First-principles data

Q: What does RPBE give for fcc Al with Cd in place of Al at its Σ7 (321)[-111] symmetric tilt grain boundary (one Cd atom per 0.30 nm² of boundary, pulled along its normal at 0 K with the lateral lattice held, 52-site bicrystal 4.9 Å across at its narrowest with boundaries 14 Å apart, strain counted from the clean bicrystal's length, tension positive)?
A: The normal stress at 0% strain is -1.0 GPa, the normal stress at 3% strain is 1.9 GPa, the normal stress at 6% strain is 3.8 GPa, the normal stress at 9% strain is 5.0 GPa, the normal stress at 12% strain is 5.0 GPa and the normal stress at 15% strain is 5.9 GPa.

Task: estimate the r2SCAN result for diffusion of interstitial Co in nickel silicide (NiSi2) in Fm-3m.
Answer: net atomic charge of Co from Bader analysis, lowest-energy state -1.03 e, Co magnetic moment in the lowest-energy configuration 0 μB, relaxation volume in the lowest-energy state 2.9 Å^3 and shortest Co–Si interatomic distance in the most stable configuration 2.26 angstrom